Compound & Space group & Method & Remark & Energy of mixing from W2MoO9 and W2MoS9 in the Cmmm structure [meV/atom] \\
\hline
W2MoS3O6 & Cmmm & PBEsol & doubtful: the cell and its end members may not have kept one structure & 224.3 \\